| crystal | theory | result |
|---|---|---|
| P(010) on K2PtCl6(111) | r2SCAN+rVV10 with HSE06 band edges | valence band offset of P with respect to K2PtCl6 2.43 eV; conduction band offset of P with respect to K2PtCl6 -0.103 eV |
| Pnma MoO3(100) on Fm-3m NaH(100) | r2SCAN+rVV10 with HSE06 band edges | valence band offset of MoO3 with respect to NaH -1.98 eV; conduction band offset of MoO3 with respect to NaH -3.67 eV |